First-principles data

With r²SCAN, we obtain for a Zn atom (with a share of the trapped electrons; neighbours O at 1.93, 2.08 and 2.13 Å; nearest metal Zn at 2.46 Å; 1.64 Å from the defect) at an O vacancy with one H 2.7 Å away (charge -1; as H on metal; the missing O was bonded to 1 In and 3 Zn; the metals nearest to the vacant site are Zn at 1.6 Å, Zn at 1.8 Å, In at 2.0 Å, Zn at 2.2 Å and Zn at 3.1 Å) in amorphous In-Ga-Zn oxide (In:Ga:Zn = 5:1:6) (remark: such values missed their lab check; a learned potential made the glass; it may ionize in a larger cell; metals trap two of the electrons, and in HSE06 such forms are almost never as stable as charge +1) a ⁶⁷Zn quadrupolar coupling constant C_Q of -17.0 MHz and an EFG asymmetry parameter η of 0.79. Calculations on a Zn atom (bonded to 4 O; 3.74 Å from the defect) at an O vacancy with one H 3.4 Å away (charge -1; as H on metal; the missing O was bonded to 1 Ga and 2 Zn; the metals nearest to the vacant site are Zn at 1.6 Å, Zn at 1.7 Å, Zn at 2.1 Å, Zn at 2.2 Å and Zn at 3.3 Å) in amorphous mixed oxide of indium, gallium and zinc in the atomic proportions 1:1:4 with HSE06 on r2SCAN geometries (remark: such values missed their lab check; a learned potential made the glass; it may ionize in a larger cell; metals trap two of the electrons, and in HSE06 such forms are almost never as stable as charge +1; includes a lasting rearrangement of the glass) yield a ⁶⁷Zn quadrupolar coupling constant C_Q of -22.9 MHz. With LAK on r2SCAN geometries, we obtain for a Zn atom (bonded to 4 O; 2.82 Å from the defect) at an O vacancy (charge 0; the missing O was bonded to 1 Ga and 3 Zn; nearest metals Ga at 1.5 Å, Zn at 1.6 Å, Zn at 2.7 Å, Zn at 2.8 Å and Zn at 3.1 Å) in amorphous GaZnO_x (Ga/Zn = 1/5) (remark: such values missed their lab check; a learned potential made the glass) a ⁶⁷Zn quadrupolar coupling constant C_Q of -28.0 MHz. With HSE06 on r2SCAN geometries, we obtain for a Zn atom (bonded to 4 O; 3.66 Å from the defect) at an O vacancy with one H 4.2 Å away (charge -1; as H on metal; the missing O was bonded to 2 In and 2 Zn; the metals nearest to the vacant site are In at 1.6 Å, Zn at 2.0 Å, Zn at 2.5 Å, In at 3.1 Å and Zn at 3.3 Å) in amorphous InZnO_x (In/Zn = 1/2) (remark: such values missed their lab check; a learned potential made the glass; it may ionize in a larger cell; metals trap two of the electrons, and in HSE06 such forms are almost never as stable as charge +1; the sign means little, as η is near 1) a ⁶⁷Zn quadrupolar coupling constant C_Q of -22.8 MHz. With r²SCAN, we obtain for a Zn atom (bonded to 4 O at 1.89 to 2.00 Å) in amorphous InZnO_x (In/Zn = 2/1) (defect-free, melt-quenched sample 7) (remark: such values missed their lab check; a learned potential made the glass) a ⁶⁷Zn quadrupolar coupling constant C_Q of 21.2 MHz and an EFG asymmetry parameter η of 0.76. Calculations on a Zn atom (bonded to 5 O; 3.67 Å from the defect) at an O vacancy with one H 2.8 Å away (charge -1; as H on metal; the missing O was bonded to 2 Ga and 1 Zn; the metals nearest to the vacant site are Ga at 1.5 Å, Zn at 1.9 Å, Ga at 2.1 Å, Zn at 3.3 Å and Ga at 3.4 Å) in amorphous GaZnO_x (Ga/Zn = 1/1) with r²SCAN (remark: such values missed their lab check; a learned potential made the glass; metals trap two of the electrons) yield a ⁶⁷Zn quadrupolar coupling constant C_Q of 34.9 MHz and an EFG asymmetry parameter η of 0.29. Calculations on a Zn atom (bonded to 4 O; 1.92 Å from the defect) at an O vacancy (charge +2; the missing O was bonded to 4 Zn; nearest metals Zn at 1.9 Å, Zn at 2.2 Å, Zn at 2.5 Å, Zn at 2.5 Å and Zn at 3.3 Å) in amorphous InZnO_x (In/Zn = 1/5) with LAK on r2SCAN geometries (remark: such values missed their lab check; a learned potential made the glass) yield a ⁶⁷Zn quadrupolar coupling constant C_Q of -17.6 MHz. With LAK on r2SCAN geometries, we obtain for a Zn atom (with a share of the trapped electrons; neighbours O at 1.94, 1.98 and 2.00 Å; nearest metal Zn at 2.50 Å; 1.76 Å from the defect) at an O vacancy with one H 3.9 Å away (charge -1; as H on metal; the missing O was bonded to 4 Zn; the metals nearest to the vacant site are Zn at 1.6 Å, Zn at 1.8 Å, Zn at 1.9 Å, Zn at 2.1 Å and Zn at 2.9 Å) in amorphous Ga-Zn oxide (Ga:Zn = 1:2) (remark: such values missed their lab check; a learned potential made the glass; it may ionize in a larger cell; metals trap two of the electrons, and in HSE06 such forms are almost never as stable as charge +1) a ⁶⁷Zn quadrupolar coupling constant C_Q of 13.8 MHz and an EFG asymmetry parameter η of 0.48.